r2SCAN+rVV10 run on CaInBr₃ (Cmcm) finished: net moment = 0.00 μB/atom
DFT-r2SCAN run on orthorhombic terbium manganite (remark: 4f moments left out) finished: net moment = 0.00 μB/atom